Calculated properties

HSE06 run on wurtzite GaN (P63mc), Sc on Ga's site next to a vacancy of N, charge +2, spin 1/2, about Cs symmetry, nucleus: Ga with 3 N at 1.88 to 1.90 Å, 3.34 Å from the atom with the most spin, mean of 2 alike finished: quadrupole coupling eQVzz/h of ⁶⁹Ga = 83.6 MHz, field-gradient asymmetry η = 0.09, net spin on the atom (in its Voronoi cell) = 0.162 electrons, net s spin on the atom (in its PAW sphere) = 0.002 electrons, net p spin on the atom (in its PAW sphere) = 0.037 electrons, net d spin on the atom (in its PAW sphere) = 0.009 electrons
DD-PBE0 on HSE06 geometries run on beta-gallium sesquioxide, substitutional calcium on the gallium site (Ca_Ga), charge 0, spin 1/2, on the Ga site with 6 O at a mean 2.00 Å, about C1 symmetry, nucleus: Ga with 6 O at 1.94 to 2.08 Å, 4.41 Å from the atom with the most spin finished: quadrupole coupling eQVzz/h of ⁶⁹Ga = 11.9 MHz, net spin on the atom (in its Voronoi cell) = 0.000 electrons